First-principles data

| formula | case | functional | result |
|---|---|---|---|
| [Si(C6H5O2)(OH)3] (solvent: water) | tetrahedral, singlet, ligand bound by 1 phenolic O, protonated at phenolic O; ligand, in any protonation state: catecholate | ωB97M-V/SMD//B3LYP-D4 with no outer waters | partial charge on Si from IAO population analysis 1.95 e; intrinsic atomic orbital charge on the catecholate ligand -0.47 e; average IAO charge per hydroxide ligand -0.49 e; IAO charge on the most positive H 0.430 e |
| [Si(C2H4NO2)(OH)5]²⁻ dianion in the aqueous phase | octahedral, singlet, ligand bound by 1 amine N; ligand, in any protonation state: glycinate | ωB97M-V/SMD//B3LYP-D4 with no outer waters | partial charge on Si from IAO population analysis 1.80 e; intrinsic atomic orbital charge on the glycinate ligand -0.74 e; average IAO charge per hydroxide ligand -0.61 e; IAO charge on the most positive H 0.374 e |